Simulation summary

Q: What does DFT-LDA give for Ru₂PtGa₄ (I4/mmm)?
A: The calculated electronic band gap is 0.00 eV.

Task: estimate the rMS-RPBEl result for ordered Zr₀.₅Ti₀.₅Fe (P4/mmm).
Answer: calculated electronic band gap 0.00 eV